Formula & Symmetry & Functional & Formation energy [eV/atom] \\
\hline
monoclinic BaAg$_3$Bi$_2$ & C2/m, #12 & r2SCAN+rVV10 & -0.34 \\
tetragonal Ti$_8$Cu$_3$Ag & P4/mmm, #123 & r2SCAN meta-GGA & -0.10 \\
orthorhombic KMg$_4$(PO$_4$)$_3$ & Pnnm, #58 & r2SCAN meta-GGA & -2.82 \\
Sr2Au7In2 & C2/m & r2SCAN meta-GGA & -0.51 \\